{"compound": "MoCo3Al2(101)", "space_group": "P4/mmm, tetragonal", "system": "13.1 Å thick film", "method": "DFT (LDA)", "remark": "doubtful: it includes the strain energy of another functional's geometry", "surface formation energy [J/m^2]": 3.16}
{"compound": "Pt2S3Se", "space_group": "C2/m, monoclinic", "method": "HSEsol", "calculated E_g (direct) [eV]": 1.848}
{"compound": "Ag2Al2STe3", "space_group": "C2", "method": "DFT-HSE06", "calculated maximum gap around the Fermi energy [eV]": 2.179, "calculated ε(lowest unoccupied) − ε(highest occupied) [eV]": 2.179}
{"compound": "Fe6AlGe", "space_group": "P4/mmm, tetragonal", "system": "Zn incorporated on the Ge sublattice, 1 of 4 replaced", "method": "PBEsol+DMFT", "maximum PM-phase persistent d-shell moment [Bohr magnetons]": 1.740, "highest instantaneous on-site magnetic moment of the d electrons [Bohr magnetons]": 2.295}
{"compound": "Al2Si2S5O", "space_group": "Cm", "method": "DFT-r2SCAN", "ΔH_f [eV/atom]": -1.18}
{"compound": "PbFCl-type CaHCl", "system": "O incorporated on the Cl sublattice, 1 of 16 replaced", "method": "optPBE-vdW", "calculated maximum gap around the Fermi energy [eV]": 3.412, "calculated ε(lowest unoccupied) − ε(highest occupied) [eV]": 0.497}
{"compound": "RuAl12", "space_group": "Im-3", "system": "neutral Al vacancy, 26-atom cell", "method": "r2SCAN+rVV10+SOC", "electronic DOS in a window of about ±0.4 eV centered on the Fermi energy [states/eV per atom]": 0.276}
{"compound": "Si2GeSn(110)", "space_group": "Fmm2, orthorhombic", "system": "13.0-Å-thick slab passivated with hydrogen", "method": "HISS", "ionization potential (IP) [eV]": 4.94}
{"compound": "Be3ZnO4", "space_group": "I-42m", "system": "(100) surface, 6.0 Å film", "method": "DFT-HSE06", "calculated E_g (direct) [eV]": 1.735}
{"compound": "Fe3Ni", "space_group": "Fm-3m, cubic", "method": "DFT-HSE06", "electronic DOS in a window of about ±0.4 eV centered on the Fermi energy [states/eV per atom]": 0.195, "DOS spin polarization near E_F [%]": 25.93, "maximum site-projected spin moment [Bohr magnetons]": 3.281}
{"compound": "TiTa4Nb5(101)", "space_group": "P4/mmm, tetragonal", "system": "9.6 Å thick film", "method": "rev-vdW-DF2", "workfunction [eV]": 3.92}
{"compound": "C54 TiSi2", "system": "vanadium incorporated on the Si sublattice, 1 of 24 replaced", "method": "DFT-PBEsol", "energy of substitution [eV]": 1.50}
{"compound": "WNiSi(001)", "space_group": "Pnma, orthorhombic", "system": "10.4 Å thick film", "method": "DFT-HSE06", "electronic DOS in a window of about ±0.2 eV centered on the Fermi energy [states/eV per atom]": 0.421}
{"compound": "stannite Cu2HgGeTe4", "space_group": "I-42m, tetragonal", "method": "DFT-r2SCAN", "ΔH_f [eV/atom]": -0.15}
{"compound": "Na2AgCl3(010)", "space_group": "Immm, orthorhombic", "system": "11.1 Å thick film", "method": "PET-MAD-S 1.6 (machine-learned potential)", "surface formation energy [J/m^2]": 0.20}
{"compound": "InAl5Sb6", "space_group": "P3m1, trigonal", "system": "neutral vacant Sb site (site 4 of 6), 48-atom host supercell", "method": "DFT-HSE06", "calculated ε(lowest unoccupied) − ε(highest occupied) [eV]": 0.000}